Formula; Symmetry; Functional; Remark; Result
Ba2Mg2Al5Ga; C222; DFT (r2SCAN); -; "density of states within about 0.4 eV of the Fermi energy 0.349 states/eV per atom; ω_max(Γ) of the simulation cell 321.1 cm⁻¹; energy relative to the composition-weighted average of BaMgGa3 and BaMgAl3 in their I-4m2 forms 17.02 meV atom⁻¹"
AuCuHfZr; Cmm2; DFT (PBEsol); doubtful: it relaxed to a cell whose proportions differ from the given one's by over 8%; "density of states within about 0.4 eV of the Fermi energy 0.528 states/eV per atom; ω_max(Γ) of the simulation cell 207.6 cm⁻¹"
Ta5Mo; Cmmm; DFT (LDA); -; density of states within about 0.4 eV of the Fermi energy 1.180 states/eV per atom
ordered Sn0.4Si0.6; R3m; DFT (PBEsol); -; density of states within about 0.4 eV of the Fermi energy 0.069 states/eV per atom
ordered ReS0.5Se1.5; P-3m1; SOGGA11; -; density of states within about 0.4 eV of the Fermi energy 0.642 states/eV per atom
Ta2V; P4/nmm; optB88-vdW; -; density of states within about 0.4 eV of the Fermi energy 1.430 states/eV per atom
Ti3Te2; I4/mmm; rVV10; -; "density of states within about 0.4 eV of the Fermi energy 0.931 states/eV per atom; ω_max(Γ) of the simulation cell 275.7 cm⁻¹"
C2Ge2La2PbSiW4; I4mm; rev-vdW-DF2; -; "density of states within about 0.4 eV of the Fermi energy 0.508 states/eV per atom; energy relative to the composition-weighted average of La2W4SiGe3C2 and La2W4Pb3SiC2 in their I4mm forms 1.835 meV atom⁻¹"
ordered Hf0.5Zr0.5O; P321; OFR2; -; "density of states within about 0.4 eV of the Fermi energy 0.055 states/eV per atom; energy relative to the composition-weighted average of ZrO and HfO in their P-62m forms 3.191 meV atom⁻¹"
Ir2LaTa2; Fmmm; DFT (r2SCAN); -; density of states within about 0.4 eV of the Fermi energy 0.579 states/eV per atom
Ga4Hf3Mo2Ti3; C2/m; DFT (PBEsol); -; "density of states within about 0.4 eV of the Fermi energy 0.515 states/eV per atom; arithmetic mean of the Voigt and Reuss shear moduli 67.80 GPa; Hill-averaged Young's modulus 176.0 GPa; ω_max(Γ) of the simulation cell 285.2 cm⁻¹; energy relative to the composition-weighted average of Ti3MoGa2 and Hf3MoGa2 in their Cmmm forms 30.43 meV atom⁻¹; ν (Hill average) 0.298"
SeZr; P4/nmm; DFT (LDA); -; density of states within about 0.4 eV of the Fermi energy 0.634 states/eV per atom
La4Pt4SbAs3; Imm2; r2SCAN+SOC; -; density of states within about 0.4 eV of the Fermi energy 0.329 states/eV per atom
La3YSc4Sb4; I4mm; DFT (r2SCAN); -; "density of states within about 0.4 eV of the Fermi energy 0.973 states/eV per atom; ω_max(Γ) of the simulation cell 237.5 cm⁻¹; energy relative to the composition-weighted average of YScSb and LaScSb in their P4/nmm forms 12.87 meV atom⁻¹"
Al2Se6Sr3; I4/mmm; DFT (r2SCAN); -; density of states within about 0.4 eV of the Fermi energy 0.088 states/eV per atom
MnRuSn4; I422; mBEEF; -; "density of states within about 0.4 eV of the Fermi energy 0.480 states/eV per atom; spin polarisation near the Fermi level -20.16 %; largest single-site spin moment (m_max) 3.478 Bohr magnetons"